According to r²SCAN, triclinic Ca$_{5}$(AsO$_{4}$)$_{3}$F apatite(100) (outermost layer a half-occupied layer of Ca, subsurface O) has a filled surface states above valence top of 0.15 eV and a tensile surface stress averaged over directions of 0.7 N/m.
According to r²SCAN+rVV10, C$_{6}$H$_{3}$Li$_{2}$N$_{3}$O$_{7}$(101) (P2$_{1}$) (outermost layer O, subsurface Li and OH) has a filled surface states above valence top of 0.18 eV and a tensile surface stress averaged over directions of 0.0 N/m.